Computed values

AgBiS2 (space group C2/m) | r²SCAN | ΔHf -0.3 eV atom⁻¹; vs experiment: AgBiS2 (phase not stated): formation enthalpy -118.6 kJ/mol (298 K, EMF)
OsBe2Si2 (space group #166) | r²SCAN | ΔHf 0.0 eV atom⁻¹
Hf2NiSi (space group #38) | r²SCAN | ΔHf -0.7 eV atom⁻¹
Ge4Se3I2 (space group #164) | r2SCAN+D4 | ΔHf -0.2 eV atom⁻¹
Na2TiSe2S (space group #44) | r2SCAN+rVV10 | ΔHf -1.4 eV atom⁻¹
NaC4N3 (space group #182) | r²SCAN | ΔHf 0.2 eV atom⁻¹
Tl2Mo2O7 (space group #2) | r2SCAN+rVV10 | ΔHf -1.8 eV atom⁻¹
Ba2Mg4Cu11 (space group #164) | GGA-PBEsol | ΔHf -0.1 eV atom⁻¹
1T-ZrSe2 | r2SCAN+D4 | ΔHf -1.6 eV atom⁻¹
LaCoGe2 (space group #63) | r²SCAN | ΔHf -0.7 eV atom⁻¹
PbSc2S4 (space group #62) | r2SCAN+rVV10 | ΔHf -1.8 eV atom⁻¹
Sr2PH (space group #225) | r2SCAN+rVV10 | ΔHf -0.9 eV atom⁻¹
HgI4 (space group #63) | r2SCAN+rVV10 | ΔHf -0.1 eV atom⁻¹
LuMgNi2B8 (space group Amm2) | r²SCAN | ΔHf -0.4 eV atom⁻¹
TiO2 (space group #65) | r²SCAN | ΔHf -3.2 eV atom⁻¹; vs experiment: TiO2 (phase not stated): formation enthalpy -944 kJ/mol (298 K)
Sr3UO6 (space group #146) | r²SCAN | ΔHf -3.3 eV atom⁻¹; vs experiment: Sr3UO6 (P21): formation enthalpy -760.2 kcal/mol (298 K, solution calorimetry)
Sc3Fe3SiAs2 (space group #189) | r²SCAN | ΔHf -0.8 eV atom⁻¹
LiAg2 (space group #139) | r²SCAN | ΔHf -0.1 eV atom⁻¹
Na2PdSb2 (space group #63) | r2SCAN+rVV10 | ΔHf -0.5 eV atom⁻¹
Sc5Tl3 (space group #140) | r²SCAN | ΔHf -0.4 eV atom⁻¹
Sr2Rh4IrB4 (space group #69) | r²SCAN | ΔHf -0.7 eV atom⁻¹
ZnBe(CN2)2 (space group #21) | rev-vdW-DF2 | ΔHf -0.3 eV atom⁻¹
ThSnH (space group #63) | r²SCAN | ΔHf -0.6 eV atom⁻¹
Pd2TeI2 (space group I41/amd) | r2SCAN+rVV10 | ΔHf -0.2 eV atom⁻¹